First-principles data

Formula & Case & Functional & Remark & Stable charge state at the VBM of 4H-SiC [e] & Equilibrium defect charge with E$_F$ aligned to the bottom of the conduction band of 4H-SiC [e] \\
\hline
an O vacancy near the interface of nitrided SiO2 on the polar faces of 4H-SiC & 3.0 Å into the amorphous SiO2 from interface 1, the Si face, (0001), of 4H-SiC against nitrided SiO2, at a site bonded to 2 Si & HSE06 hybrid DFT & one site in one model; shallow levels aren't counted; a lower state of another sort isn't counted & 2 & 0.00 \\